1. cubic Pb₂ScTaO₆ (space group Fm3̄m): GW (G0W0 from r2SCAN) theoretical bandgap energy 3.88 eV
2. Rb₂Tl₂CdBr₆ (rubidium thallium cadmium bromide) (space group C2/m): r2SCAN+rVV10 formation energy -1.31 eV atom⁻¹
3. Ca₆Sb₂AsP (space group P2₁/c): r2SCAN+rVV10 shifted to the HSE06 gap principal index of refraction at λ = 589 nm with vibration direction 10° from c 3.54, refractive index at 589 nm nearly normal to the bc plane 3.56, refractive index along the b axis at 589 nm 3.68
4. intermetallic Sc₅Ni₂ (space group C2/c): r²SCAN Sc 3d contribution to N(EF) in states per eV per Sc atom 1.20, Ni 3d contribution to N(EF) in states per eV per Ni atom 0.33
5. Ni2RhPt8 (space group P-1): r²SCAN density of states at the Fermi level with spin-orbit coupling 1.15 per eV per atom, atomisation energy per atom including spin-orbit effects 5.10 eV atom⁻¹
6. intermetallic HfZrTiNb (space group P4mm): r²SCAN volume per atom 20.3 Å3/atom
7. Mg₃Mn₂O₈ (magnesium manganese oxide) (space group Cmce): r2SCAN+U shifted to the HSE06 gap index of refraction for a-polarized light (589 nm) 2.25, refractive index along the b axis at 589 nm 2.17, index of refraction along c at a wavelength of 589 nm 2.17
8. intermetallic MnIrGa (space group P6̄2m): r²SCAN mean Mn Bader volume 10.9 Å³, mean Ir Bader volume 20.2 Å³, mean Ga Bader volume 12.5 Å³
9. Na3MnNp2N6 (space group C2/m): r²SCAN 3d orbital population per Mn atom (occupied states) 5.1, mean energy of the filled manganese 3d states measured from the valence band edge -2.88 eV, 6d orbital population per Np atom (occupied states) 1.9, mean energy of the filled neptunium 6d states measured from the valence band edge -3.56 eV, 5f orbital population per Np atom (occupied states) 3.8, mean energy of the filled neptunium 5f states measured from the valence band edge -1.47 eV
10. NH₄AgMoSe₄ (space group P1): r2SCAN+rVV10 shifted to the HSE06 gap long-wavelength index of refraction 2.87, high-frequency dielectric constant 8.25, n at 589 nm 3.16, static electronic birefringence 0.074, 589 nm birefringence 0.627, absorption threshold for vertical transitions at α = 1 μm⁻¹ 1.74 eV
11. intermetallic Ti₈FeZn₃ (space group P4/mmm): r²SCAN width of the photon-energy range with hyperbolic dispersion 0.00 eV, absorptive part ε2 of the interband dielectric function averaged from 800 to 2500 nm 29
12. SeI₃ (space group C2/m): HSE theoretical bandgap energy 1.73 eV
13. Ca3YS4 (space group Pmmm): r²SCAN wavelength of the dip in reflectivity 650 nm, dip reflectance 2 %
14. Na₂LiAs₂ (sodium lithium arsenide) (space group C2/m): r²SCAN formation energy -0.56 eV atom⁻¹
15. Ba₂CuAu₆Si (barium copper gold silicide) (space group R3̄m): r²SCAN 5p orbital population per Ba atom (occupied states) 6.0, centre of gravity of the occupied Ba 5p states with respect to the Fermi energy -14.18 eV, 3d orbital population per Cu atom (occupied states) 9.8, centre of gravity of the occupied Cu 3d states with respect to the Fermi energy -2.82 eV, 5d orbital population per Au atom (occupied states) 9.7, centre of gravity of the occupied Au 5d states with respect to the Fermi energy -4.80 eV
16. intermetallic Ba₂ZnGa₅ (space group Cmcm): r²SCAN reflectivity at 450 nm 53 %, reflectivity at 550 nm 53 %, reflectivity at 633 nm 52 %, reflectivity at 650 nm 52 %